{"formula": "AgPt₄", "sg": "I4/m", "xc": "DFT-r2SCAN", "density [g/cc]": 18.90, "E_hull (compound itself excluded from the hull) [meV atom⁻¹]": 54, "cohesive energy of the solid [eV per atom]": 5.08, "density of states at the Fermi level [per eV per atom]": 1.13}
{"formula": "AsNi₈", "sg": "I4/mmm", "xc": "DFT-r2SCAN", "modulus of rigidity [GPa]": 85, "Young's modulus [GPa]": 223}
{"formula": "AlCoMn₂", "sg": "F-43m", "case": "(110)-oriented surface", "xc": "DFT-r2SCAN", "adsorption energy E_ads of C at the r2SCAN level [eV]": 1.853, "adsorption energy of CH₃ calculated with the r²SCAN functional [eV]": 0.22, "r²SCAN adsorption energy difference ΔE_C − ΔE_CH₃ [eV]": 1.63}
{"formula": "I₆In₃La", "sg": "P2₁/c", "case": "(10-3)-oriented surface", "xc": "r2SCAN+rVV10", "surface energy σ [J/m²]": 0.22}
{"formula": "CuLaO₈W₂", "sg": "P-1", "xc": "DD-r2SCANH with spin-orbit coupling", "DD-r²SCANH Eg(min. direct) − Eg(fundamental) [eV]": 0.03}
{"formula": "Hf₄NiSi", "sg": "P4/mcc", "xc": "DFT-r2SCAN", "average volume per atom [Å³/atom]": 18.2}
{"formula": "Al₂₀Gd₁₁O₄₈Sb", "sg": "F222", "xc": "DFT-r2SCAN", "remark": "the magnetic order is undecided", "magnetization M [Bohr magnetons per atom]": 0.09}
{"formula": "chalcopyrite CdSnAs2", "sg": "I-42d", "case": "(110) surface", "xc": "RPBE", "remark": "relaxed again to a volume 9% larger than its try's", "RPBE-calculated carbon adsorption energy ΔE_C* [eV]": 4.13}
{"formula": "MgN₃Ti₂", "sg": "Pnma", "xc": "DFT-r2SCAN", "density [g/cc]": 4.70, "E_hull (compound itself excluded from the hull) [meV atom⁻¹]": 7, "cohesive energy of the solid [eV per atom]": 5.93, "density of states at the Fermi level [per eV per atom]": 0.21}
{"formula": "LaVO4", "sg": "I41/a", "case": "(112) surface", "xc": "DFT-r2SCAN", "surface energy σ [J/m²]": 0.84}
{"formula": "LaO₁₁Ta₃Zr", "sg": "C2", "xc": "r2SCAN+rVV10", "enthalpy of formation [eV per atom]": -3.43}
{"formula": "rock salt AsSc", "experimental value": "cohesive energy 945 kJ/mol (heats of formation)", "xc": "DFT-r2SCAN", "density [g/cc]": 4.85, "E_hull (compound itself excluded from the hull) [meV atom⁻¹]": -408, "cohesive energy of the solid [eV per atom]": 5.04, "density of states at the Fermi level [per eV per atom]": 0.11}